First-principles data

RS-DDH gives substitutional P on the Se site in ordered CdS0.5Se0.5 (space group P-4m2, tetragonal) (on 1 of 8 sublattice sites) (remark: doubtful: the k-mesh, or the interpolation on it, may be too coarse) a total spin moment m_s of the cell of 1 Bohr magnetons and a largest atomic spin magnetic moment of 0.359 Bohr magnetons.